DFT results

- NiCu8 (#139), (001) facet, 5.3 Å slab: AM05 workfunction 4.46 eV
- Pt3AuB4 (#21): DFT-r2SCAN reflectance (589 nm) 38.57 %, n(589 nm) 2.662, 589 nm extinction coefficient 1.981, n(193 nm) 1.656, 193 nm extinction coefficient 1.812
- HfIrAl2 (Cmcm), Ni substituting for Ir, 1 in 8: DFT-r2SCAN substitution energy 0.75 eV
- Sc2HfIn (#123), substitutional Zr on the Sc site (ZrSc), substitution level 1/16: DFT-PBEsol cell length a 3.237 Å, unit cell dimension c 8.388 Å, doped-site bond distance d_avg, averaged over the 12 nearest neighbours 3.143 Å, relative variation of the volume per atom -0.030 %
- hcp Ag (P63/mmc), Li substituting for Ag, 6.25% Li: DFT (LDA) density of states within about 0.4 eV of the Fermi energy 0.291 states/eV per atom
- Nb6PtGe (#200), neutral Pt vacancy defect (VPt), 32-atom host supercell, chemical potentials taken from the elemental phases: rMS-RPBEl (remark: doubtful: it includes the strain energy of another functional's geometry) energy of formation 4.85 eV
- Hg2STe (#122), substitutional Br on the S site (BrS), substitution level 1/8: DFT-HSE06 computed occupied-unoccupied gap 0.000 eV
- A15 V3Sn (Pm-3n), As substituting for Sn, 1 in 8: DFT-HSE06 density of states within about 0.4 eV of the Fermi energy 0.786 states/eV per atom